Simulation summary

At the rev-vdW-DF2 level, Al(N(CH3)2)3Br → Al(N(CH3)2)3 + Br (all species adsorbed, Al3Ta(110), Al termination) (remark: this method puts whole depositions too far uphill) shows an energy change of the surface reaction, each species adsorbed on its own of -0.42 eV.

According to optB88-vdW//rev-vdW-DF2, the reaction SiClF* → SiF* + Cl* on Si-terminated NiSi2(111) (remark: not checked against measurements) has an energy change of the surface reaction, each species adsorbed on its own of -0.08 eV.

According to rev-vdW-DF2, the reaction Rh(Me-amd)* → Rh* + Me-amd* on Rh(111) (Me-amd: N,N'-dimethylacetamidinate) (remark: this method puts whole depositions too far uphill) has an energy change of the surface reaction, each species adsorbed on its own of 0.04 eV.

According to rev-vdW-DF2, loss of one H atom from adsorbed NH2 to the surface, forming NH* and H*, on Si-terminated TaSi2(10-12) (remark: not checked against measurements; the surface itself rearranges) has an energy change of the surface reaction, each species adsorbed on its own of -0.26 eV.

According to RPBE//rev-vdW-DF2, SiICH3* dissociation to SiCH3* + I* over the hexagonal MoSi2(10-11) surface with Si termination (remark: not checked against measurements; the surface itself rearranges) has an energy change of the surface reaction, each species adsorbed on its own of -0.57 eV.

At the RPBE//rev-vdW-DF2 level, the reaction Mo(acac)2* + H* → Mo(acac)* + Hacac* on Mo(110) (Hacac: acetylacetone (enol), acac: acetylacetonate) (remark: this method puts whole depositions too far uphill) shows an energy change of the surface reaction, each species adsorbed on its own of 0.92 eV.

At the RPBE//rev-vdW-DF2 level, the reaction step from Al(CH3)3* and RuCl2(CO)3* to Al(CH3)3Cl* and RuCl(CO)3* on the Ru(0001) facet (remark: this method puts whole depositions too far uphill; a bond is so stretched that an adsorbate may be little more than its pieces) shows an energy change of the surface reaction, each species adsorbed on its own of -0.97 eV.

At the optB88-vdW//r2SCAN+rVV10 level, the reaction O-H* + MoOF4 → O-MoOF3* + HF on TiN(111), with a full layer of O in the places of the next N, and H on one O in three (0.93 nm² cell) (remark: not checked against measurements) shows a ΔEr for forming the adsorbed products from the non-interacting reactants of -1.16 eV, a ΔEr for non-interacting reactants going to non-interacting products of -0.63 eV and an energy of desorption of the volatile product of 0.53 eV.

According to optB88-vdW//rev-vdW-DF2, the reaction CHOH* → HCO* + H* on W(110) (remark: not checked against measurements) has an energy change of the surface reaction, each species adsorbed on its own of -1.53 eV.

At the RPBE//r2SCAN+rVV10 level, the reaction Ge2H6(g) + Cl* → GeH3* + GeH3Cl(g) (exchange with a surface group; the two bonds swap partners) at a surface Si atom on Si(001) surface with a 2×1 surface unit cell and Cl termination (2.36 nm² cell) (remark: not checked against measurements; other bonds change too; the product isn't quite the equation's) shows an energy change on going from the separated reactants to the separated products of 1.47 eV and an energy of the adsorbed products relative to the separated reactants, before desorption of 2.71 eV.

According to r2SCAN+rVV10//rev-vdW-DF2, the elementary step TiI4* + * → TiI3* + I* on C54-TiSi2(111) with Si termination (remark: this method puts whole depositions too far uphill) has an energy change of the surface reaction, each species adsorbed on its own of -0.77 eV.

At the HSE06-D3(BJ)//r2SCAN+rVV10 level, the etch step (*N)3Si(NH2) + HF(g) + H2O(g) → (*N)3SiF + H2O(g) + NH3(g) (HF replacing NH2, with H2O as the proton's relay) on amorphous Si3N4 surface terminated with 4.3 NH2 and 4.3 NH per nm² (at the Si that starts bonded to N at 1.72, N at 1.75, N at 1.77 and N at 1.77 Å, whose 1.72 Å bond breaks, 1.16 nm² cell) (remark: not checked against measurements; its edge-sharing tetrahedra may be unusually reactive; one patch of a glass that a learned potential made; one site of one small amorphous model; the surface is metastable, as it has a lower form) shows a ΣE(isolated products) − ΣE(isolated reactants) of -0.95 eV, a reaction energy before product desorption (relative to isolated reactants) of -1.90 eV and a total desorption energy of the two gaseous products of 0.95 eV.